TiNbSi₄ [F222, orthorhombic], (1 1 0) surface plane, 4.1 Å thick layer | r²SCAN+SOC | work function 4.07 eV